First-principles data

At the r2SCAN+D4 level, HgV2O6 (Cmce) shows a change of the mean refractive index with pressure of 42.03 10⁻³ per GPa, a largest stress-optic coefficient of 35.4 per TPa, a largest acousto-optic figure of merit for longitudinal sound of 116.20 10⁻¹⁵ s³/kg and a largest Brillouin figure n⁷p²/ρv of 1526.2 10⁻⁹ m² s/kg.
According to DFT (r2SCAN), hexagonal Zn$_{3}$BeAl$_{8}$O$_{16}$ (P6$_{3}$mc, hexagonal) has a change of the mean refractive index with pressure of -1.10 10⁻³ per GPa, a largest stress-optic coefficient of 2.13 per TPa, a largest acousto-optic figure of merit for longitudinal sound of 0.38 10⁻¹⁵ s³/kg and a largest Brillouin figure n⁷p²/ρv of 1.6 10⁻⁹ m² s/kg.
According to r2SCAN+rVV10, orthorhombic MgP$_{2}$ (Pna2$_{1}$, orthorhombic) has a change of the mean refractive index with pressure of 6.28 10⁻³ per GPa, a largest stress-optic coefficient of 27.72 per TPa, a largest acousto-optic figure of merit for longitudinal sound of 6.62 10⁻¹⁵ s³/kg and a largest Brillouin figure n⁷p²/ρv of 659 10⁻⁹ m² s/kg.
According to DFT (PBEsol), cubic Zn$_{4}$B$_{6}$O$_{13}$ (I$\bar{4}$3m, cubic) has a change of the mean refractive index with pressure of -0.75 10⁻³ per GPa, a largest stress-optic coefficient of 3.98 per TPa, a largest acousto-optic figure of merit for longitudinal sound of 0.52 10⁻¹⁵ s³/kg and a largest Brillouin figure n⁷p²/ρv of 1.0 10⁻⁹ m² s/kg.
At the r2SCAN+rVV10 level, wurtzite AlAs (P6$_{3}$mc, hexagonal) shows a change of the mean refractive index with pressure of -6.82 10⁻³ per GPa, a largest stress-optic coefficient of 12.77 per TPa, a largest acousto-optic figure of merit for longitudinal sound of 7.00 10⁻¹⁵ s³/kg and a largest Brillouin figure n⁷p²/ρv of 37.3 10⁻⁹ m² s/kg.
At the DFT (r2SCAN) level, cubic Be$_{3}$Al$_{2}$Th$_{3}$O$_{12}$ (Ia$\bar{3}$d, cubic) shows a change of the mean refractive index with pressure of 0.55 10⁻³ per GPa, a largest stress-optic coefficient of 1.53 per TPa, a largest acousto-optic figure of merit for longitudinal sound of 0.12 10⁻¹⁵ s³/kg and a largest Brillouin figure n⁷p²/ρv of 10.7 10⁻⁹ m² s/kg.
According to DFT (r2SCAN), RaSc2O4 (Pnma) has a change of the mean refractive index with pressure of 1.84 10⁻³ per GPa, a largest stress-optic coefficient of 1.27 per TPa, a largest acousto-optic figure of merit for longitudinal sound of 0.74 10⁻¹⁵ s³/kg and a largest Brillouin figure n⁷p²/ρv of 46.9 10⁻⁹ m² s/kg.
According to DFT (r2SCAN), Rb2Sn2Te3 (I213) has a change of the mean refractive index with pressure of 167.68 10⁻³ per GPa and a largest Brillouin figure n⁷p²/ρv of 2851.4 10⁻⁹ m² s/kg.
According to r2SCAN+rVV10, pyrostilpnite (Ag$_{3}$SbS$_{3}$) has a change of the mean refractive index with pressure of 74.06 10⁻³ per GPa, a largest stress-optic coefficient of 60.96 per TPa, a largest acousto-optic figure of merit for longitudinal sound of 389.81 10⁻¹⁵ s³/kg and a largest Brillouin figure n⁷p²/ρv of 8783 10⁻⁹ m² s/kg.
According to r2SCAN+rVV10, K4Te3S3 (P1) has a change of the mean refractive index with pressure of 118.03 10⁻³ per GPa, a largest stress-optic coefficient of 108.15 per TPa, a largest acousto-optic figure of merit for longitudinal sound of 678.22 10⁻¹⁵ s³/kg and a largest Brillouin figure n⁷p²/ρv of 13222 10⁻⁹ m² s/kg.